With PBEsol+D3(BJ), we obtain for trigonal CsGeO$_{6}$I [P312] (fixed RbGeO$_{6}$I cell) a static k value of 7.
Calculations on BaC2N2S2 [C2/c] with r²SCAN yield a static k value of 7.
Calculations on trigonal BaMg$_{5}$P$_{4}$ [P$\bar{3}$m1] (+1.5% uniaxial strain parallel to [1$\bar{1}$00]) with r²SCAN yield a static k value of 19.
Calculations on Cs2Be2Br3Cl3 [P1] with PBEsol yield a static k value of 6.
Calculations on rhombohedral SrMg$_{2}$P$_{2}$O$_{8}$ [R$\bar{3}$] with r²SCAN+D4 yield a static k value of 10.
With PBEsol, we obtain for rhombohedral SrPbSn$_{2}$O$_{6}$ [R3] (-1.6% uniaxial strain parallel to [0001]) a static k value of 15.
Calculations on tetragonal LaNbS$_{4}$ [I4$_{1}$/a] with r²SCAN yield a static k value of 21.
Calculations on Na2TaBiO6 [R3] (-1.6% biaxial strain in the (0001) plane) with r²SCAN yield a static k value of 29.
Calculations on monoclinic AgInS$_{2}$ [C2/m] with r²SCAN yield a static k value of 10.
With PBEsol, we obtain for monoclinic Sr$_{2}$SbSnP [P2$_{1}$/m] (remark: doubtful) a static k value of 17.
With PBEsol, we obtain for orthorhombic BaSr$_{5}$Si$_{2}$O$_{10}$ [Fmm2] (under biaxial strain of -3.6% in the (001) plane) a static k value of 18.
With r²SCAN, we obtain for rhombohedral ThOsH$_{6}$ [R$\bar{3}$m] a static k value of 47.